[r2SCAN] HgTlGaSnBr₄ (Cm): ⟨dNN⟩ (Ga site, 5-fold coordination) = 3.009 angstrom